When a La-for-Hf substitution paired with an Y-for-Hf substitution in zircon-type HfSiO₄ (charge 0, spin 1, about C1 symmetry, nucleus: Si with 4 O at 1.60 to 1.62 Å, 6.25 Å from the atom with the most spin) is calculated with r2SCAN on HSE06 geometries (remark: the defect's images may have set the spin's place), the site spin magnetisation (Voronoi-cell integration) is -0.015 electrons.
When a substitutional Se impurity paired with F at an interstitial site in diamond cubic Si [No. 227] (charge 0, spin 1/2, about Cs symmetry, nucleus: Se with 3 Si at 2.41 to 2.42 Å and 1 F at 2.50 Å, part of the defect, 2.42 Å from the atom with the most spin) is calculated with PBEsol on HSE06 geometries (remark: probably depends on the cell's size; sensitive to the k-mesh), the site spin magnetisation (Voronoi-cell integration) is 0.034 electrons.
We ran DD-PBE0 on HSE06 geometries on Sr on Hf's site next to a vacancy of O in HfO2 [Pca21] (charge +1, spin 1/2, on the O site with 3 Hf at a mean 2.10 Å, about C1 symmetry, nucleus: Hf with 7 O at 2.07 to 2.23 Å, 2.07 Å from the atom with the most spin) (remark: this charge is never the stable one; the electron may be partly the host's own) and found that its site spin magnetisation (Voronoi-cell integration) is -0.005 electrons.
When Ir at an interstitial site in β-Si₃N₄ (charge +1, spin 1, about S6 symmetry, nucleus: Ir with 6 N at 2.46 Å and 6 Si at 2.81 Å, part of the defect and with the most spin) is calculated with r2SCAN on HSE06 geometries, the site spin magnetisation (Voronoi-cell integration) is 1.532 electrons.
When a B-for-Si substitution paired with a vanadium-for-Si substitution in 4H-SiC [No. 186] (4H polytype, charge -1, spin 1/2, on the hexagonal site of Si and the quasi-cubic site of Si, about C1 symmetry, nucleus: V with 4 C at 1.95 to 2.02 Å, part of the defect and with the most spin) is calculated with r2SCAN on HSE06 geometries, the site spin magnetisation (Voronoi-cell integration) is 0.976 electrons.
We ran DD-PBE0 on HSE06 geometries on an O-for-P substitution paired with a Si-for-Ga substitution in zinc-blende GaP (charge -1, spin 1/2, about C1 symmetry, nucleus: P with 4 Ga at 2.35 to 2.57 Å, 2.57 Å from the atom with the most spin) (remark: this charge is never the stable one) and found that its site spin magnetisation (Voronoi-cell integration) is 0.041 electrons.
We ran PBEsol on HSE06 geometries on a Ni-for-Zr substitution in monoclinic ZrO₂ [No. 14] (charge -2, spin 1, about C1 symmetry, nucleus: Ni with 5 O at 1.98 to 2.27 Å, part of the defect and with the most spin) and found that its site spin magnetisation (Voronoi-cell integration) is 1.581 electrons.
When a Cd-for-Si substitution in low quartz (SiO₂) (charge +1, spin 3/2, about C1 symmetry, nucleus: Si with 4 O at 1.59 to 1.67 Å, 4.01 Å from the atom with the most spin) is calculated with PBEsol on HSE06 geometries (remark: a lower, rearranged state exists), the site spin magnetisation (Voronoi-cell integration) is -0.004 electrons.